* hexagonal GaN (P63mc) with Bi substituting for 2.78% of the N atoms (1.2×10²¹ cm⁻³), periodic dopants in the neutral charge state, lattice vectors of the r2SCAN-relaxed undoped host, spin-orbit effects omitted: HSE06 on r2SCAN geometries (remark: not checked against measurements) computed mean energy of the lowest impurity band in the gap (above the valence band edge) 0.86 eV, computed bottom of the lowest impurity band in the gap (above the valence band edge) 0.82 eV, computed top of the lowest impurity band in the gap (above the valence band edge) 1.02 eV, filling of the lowest impurity band in the gap 100 %, share on Bi of the lowest impurity band in the gap 38 %, share on Bi's neighbors of the lowest impurity band in the gap 22 %
* SiC (polytype 4H, P63mc) with 3.8×10²⁰ cm⁻³ of Te impurities at 0.781% occupancy of the C sublattice, ordered neutral dopants, h site next to 4 Si, undoped-host r2SCAN lattice, site symmetry Cs, no SOC: DFT-r2SCAN (remark: not checked against measurements; another form is close in energy, and other methods may prefer it) computed mean energy of the lowest impurity band in the gap (above the valence band edge) 0.05 eV, computed bottom of the lowest impurity band in the gap (above the valence band edge) -0.09 eV, computed top of the lowest impurity band in the gap (above the valence band edge) 0.23 eV, filling of the lowest impurity band in the gap 100 %, share on Te of the lowest impurity band in the gap 18 %, share on Te's neighbors of the lowest impurity band in the gap 4 %